First-principles data

Within PBEsol, Al$_4$NP$_3$ [Cm] (remark: doubtful) is found to have a mean electron mass of 0.39 electron masses.
Sr$_2$CuPdCl$_8$ [Fmmm] was studied in r2SCAN (remark: not the ground state), where its mean electron mass equals 1.10 electron masses.
Within r2SCAN, LiNbOsSi [F$\bar{4}$3m] is found to have a mean electron mass of 0.30 electron masses.
RbVBr$_6$ [C2/m] was studied in r2SCAN (remark: doubtful), where its mean electron mass equals 2.01 electron masses.
LaAg$_2$InO$_4$ [P$\bar{3}$m1] was studied in r2SCAN, where its mean electron mass equals 0.39 electron masses.
CdZn3SnO6 [R3m] was studied in HSE06, where its mean electron mass equals 0.22 electron masses.
SrCa2PbTe3Se [Pm] was studied in r2SCAN (remark: doubtful), where its mean electron mass equals 0.30 electron masses.
Within vdW-DF, Na$_2$SrSnBr$_6$ [R3] is found to have a mean electron mass of 1.47 electron masses.
In$_2$S$_2$Se [I4$_1$md] was studied in TASK, where its mean electron mass equals 0.39 electron masses.
Ca$_2$Mg$_2$AsS$_2$Cl [Imm2] was studied in r2SCAN, where its mean electron mass equals 0.48 electron masses.
Within r2SCAN, SrCaSn$_2$S$_4$ [P2/m] is found to have a mean electron mass of 0.29 electron masses.
Rb2NaZrOF5 [I4mm] was studied in AM05 (remark: doubtful), where its mean electron mass equals 6.36 electron masses.